First-principles data

Pmn2$_1$ AgCd$_2$GaS$_4$(100) deposited on P4$_2$/m PdS(100) by r2SCAN+rVV10 => work of separation (WoS) 0.752 J/m², minimum atom–atom distance between film and substrate 2.37 angstrom, interfacial dipole 0.255 eV
Fm$\bar{3}$m NdSb(100) deposited on Fm$\bar{3}$m HfN(100) by r2SCAN+rVV10 => work of separation (WoS) 1.54 J/m², minimum atom–atom distance between film and substrate 2.79 angstrom, contact potential difference V$_{CPD}$ 1.80 eV
I$\bar{4}$2d CuAlS$_2$(101) deposited on Pmc2$_1$ AlInN$_2$(100) [wurtzite (11-20)] by r2SCAN+rVV10 => work of separation (WoS) 1.42 J/m², minimum atom–atom distance between film and substrate 1.83 angstrom, interfacial dipole 0.756 eV
P6/mmm LaZn$_5$(10$\bar{1}$0) deposited on R$\bar{3}$m CdCl$_2$(0001) by r2SCAN+rVV10 (remark: this method failed a lab check: work of separation) => work of separation (WoS) 0.994 J/m²
Pnma SrHfO$_3$(010) deposited on P4mm BaTiO$_3$(100) by r2SCAN+rVV10 => work of separation (WoS) 3.10 J/m², minimum atom–atom distance between film and substrate 1.92 angstrom, interfacial dipole -2.83 eV
Pm$\bar{3}$m TmAu(110) deposited on Fm$\bar{3}$m ZrN(100) by r2SCAN+rVV10 => work of separation (WoS) 1.83 J/m², minimum atom–atom distance between film and substrate 2.35 angstrom, contact potential difference V$_{CPD}$ 1.45 eV
R-3m Bi(01-12) on I-4 Ni3P(101) by r2SCAN+rVV10 => work of separation (WoS) 1.81 J/m², minimum atom–atom distance between film and substrate 2.65 angstrom, contact potential difference V$_{CPD}$ -0.973 eV
R$\bar{3}$m NaScO$_2$(10$\bar{1}$4) deposited on I4/mmm Rb$_2$HgO$_2$(001) by r2SCAN+rVV10 => work of separation (WoS) 0.314 J/m², minimum atom–atom distance between film and substrate 2.28 angstrom, interfacial dipole 2.26 eV
P4$_2$/mnm IrO$_2$(100) deposited on Fm$\bar{3}$m CdF$_2$(110) by r2SCAN+rVV10 (remark: this method failed a lab check: work of separation) => work of separation (WoS) 1.33 J/m²
P$\bar{3}$m1 SrZn$_2$As$_2$(0001) deposited on R$\bar{3}$m Sb$_2$Te$_2$Se(0001) by r2SCAN+rVV10 => work of separation (WoS) 0.486 J/m², minimum atom–atom distance between film and substrate 2.86 angstrom, interfacial dipole 0.523 eV
R3m NiS(10$\bar{1}$1) deposited on P$\bar{3}$1m Ta$_2$N(11$\bar{2}$$\bar{1}$) by r2SCAN+rVV10 => work of separation (WoS) 3.14 J/m², minimum atom–atom distance between film and substrate 2.39 angstrom, contact potential difference V$_{CPD}$ 1.32 eV
F$\bar{4}$3m AlP(110) deposited on F$\bar{4}$3m SiC(110) by r2SCAN+rVV10 => work of separation (WoS) 2.58 J/m², minimum atom–atom distance between film and substrate 1.89 angstrom, interfacial dipole -0.384 eV
R$\bar{3}$m PdCoO$_2$(0001) deposited on Fm$\bar{3}$m ScB$_{12}$(110) by r2SCAN+rVV10 => work of separation (WoS) 4.97 J/m², minimum atom–atom distance between film and substrate 2.01 angstrom, contact potential difference V$_{CPD}$ 0.510 eV
W(110) deposited on ZrC(001) by r2SCAN+rVV10 => interfacial cleavage energy 3.67 J/m², interfacial work of adhesion (bounded above by 2γ of the metal) 3.67 J/m², angle of contact 93.5 °, film–substrate separation 1.63 angstrom
Fm$\bar{3}$m Au(110) deposited on Pm$\bar{3}$m BaZrO$_3$(110), coincidence cell 2 by r2SCAN+rVV10 (remark: this method failed a lab check: work of separation) => work of separation (WoS) 1.16 J/m²
Pm$\bar{3}$m RbCaF$_3$(100) deposited on Fm$\bar{3}$m NaF(100) by r2SCAN+rVV10 => work of separation (WoS) 0.834 J/m², minimum atom–atom distance between film and substrate 2.30 angstrom, interfacial dipole -0.221 eV
P6$_3$/m Ca$_5$P$_3$O$_{12}$F(11$\bar{2}$0) deposited on P2$_1$/m Zn$_3$Mo$_2$O$_9$(001) by r2SCAN+rVV10 => work of separation (WoS) 0.805 J/m², minimum atom–atom distance between film and substrate 1.90 angstrom, interfacial dipole -0.789 eV
Fm$\bar{3}$m Ca(111) deposited on Fm$\bar{3}$m ZrN(100) by r2SCAN+rVV10 => work of separation (WoS) 1.30 J/m², minimum atom–atom distance between film and substrate 2.56 angstrom, contact potential difference V$_{CPD}$ 1.06 eV
P-6m2 TaN(10-10) on P63/mcm Ti5Si3(10-10) by r2SCAN+rVV10 => work of separation (WoS) 3.89 J/m², minimum atom–atom distance between film and substrate 1.93 angstrom, contact potential difference V$_{CPD}$ 1.73 eV
Cmcm Pd$_3$Te$_2$(010) deposited on F$\bar{4}$3m ZnS(110) by r2SCAN+rVV10 (remark: this method failed a lab check: work of separation) => work of separation (WoS) 0.691 J/m²
P$\bar{3}$m1 SiTe$_2$(10$\bar{1}$0) deposited on F$\bar{4}$3m GaP(111)A, coincidence cell 3 by r2SCAN+rVV10 (remark: this method failed a lab check: work of separation) => work of separation (WoS) 1.14 J/m²
Fm$\bar{3}$m SrS(100) deposited on P$\bar{3}$m1 CaMg$_2$Sb$_2$(10$\bar{1}$1) by r2SCAN+rVV10 => work of separation (WoS) 0.479 J/m², minimum atom–atom distance between film and substrate 2.55 angstrom, interfacial dipole -0.862 eV
R-3m PdCoO2(01-15) on Fm-3m NdTe(100) by r2SCAN+rVV10 => work of separation (WoS) 2.45 J/m², minimum atom–atom distance between film and substrate 2.20 angstrom, contact potential difference V$_{CPD}$ 2.66 eV
P63mc CdS(10-10) on Pmn21 Cu2HgSiSe4(010) by r2SCAN+rVV10 => work of separation (WoS) 0.820 J/m², minimum atom–atom distance between film and substrate 2.25 angstrom, interfacial dipole 0.511 eV
Im$\bar{3}$m Fe(110) deposited on Fm$\bar{3}$m MgS(100), coincidence cell 2 by r2SCAN+rVV10 (remark: this method failed a lab check: work of separation) => work of separation (WoS) 1.29 J/m²
Fm$\bar{3}$m NaCl(100) deposited on F$\bar{4}$3m CdTe(110) by r2SCAN+rVV10 => work of separation (WoS) 0.160 J/m², minimum atom–atom distance between film and substrate 3.27 angstrom, interfacial dipole -0.0622 eV
R$\bar{3}$c Ba$_3$W$_2$O$_9$(11$\bar{2}$3) deposited on R$\bar{3}$c LaAlO$_3$(11$\bar{2}$0) by r2SCAN+rVV10 => work of separation (WoS) 1.25 J/m², minimum atom–atom distance between film and substrate 1.85 angstrom, interfacial dipole -0.839 eV
I4/m Nb$_5$Se$_4$(110) deposited on Fm$\bar{3}$m NaCl(100) by r2SCAN+rVV10 (remark: this method failed a lab check: work of separation) => work of separation (WoS) 0.334 J/m²
P63/mmc Zr2InN(0001) on Fd-3m ZnGa2O4(111) by r2SCAN+rVV10 (remark: this method failed a lab check: work of separation) => work of separation (WoS) 3.28 J/m²
V(110) deposited on rutile-type TiO$_2$(101) by r2SCAN+rVV10 (remark: this method failed a lab check: a work of adhesion's change between two substrates) => interfacial cleavage energy 3.32 J/m², interfacial work of adhesion (bounded above by 2γ of the metal) 3.32 J/m², angle of contact 82.3 °
Fm$\bar{3}$m K$_2$S(111) deposited on I$\bar{4}$2d ZnCN$_2$(100) by r2SCAN+rVV10 => work of separation (WoS) 0.993 J/m², minimum atom–atom distance between film and substrate 2.19 angstrom, interfacial dipole -1.35 eV
P4/mcc TaTe$_4$(100) deposited on Fm$\bar{3}$m NaCl(110) by r2SCAN+rVV10 (remark: this method failed a lab check: work of separation) => work of separation (WoS) 0.215 J/m²